{"compound": "ZnInN", "space_group": "P4/nmm", "method": "r2SCAN+rVV10", "average volume per atom [A^3/atom]": 17}
{"compound": "Ra4Ba", "space_group": "I4/m", "method": "r²SCAN", "average volume per atom [A^3/atom]": 71}
{"compound": "Li₂ZnH", "space_group": "R-3m", "method": "r²SCAN", "average volume per atom [A^3/atom]": 11}
{"compound": "CsClF₂", "space_group": "P4/mmm", "method": "r²SCAN", "average volume per atom [A^3/atom]": 25}